r²SCAN+rVV10 predicts that a freestanding (001)-oriented Hf0.5Zr0.5O2 thin film 6 cation layers thick, cut from the ferroelectric orthorhombic Pca2_1 phase (polar axis c, Hf and Zr in alternate planes, with 2 × (O replaced by NH) on each face per 26 Å² cell, faces named by its polarization as cut) (remark: not checked against measurements; the film left that phase as it relaxed, and what it became depends on the search) has a surface excess stress per side of the slab, parallel to the 5.04 Å cell axis (negative if compressive) of -3.71 N/m, an excess stress per surface transverse to the 5.04 Å cell edge (positive values tensile) of 2.01 N/m and an absolute excess shear stress per surface along the 5.04 Å lattice vector of 3.79 N/m.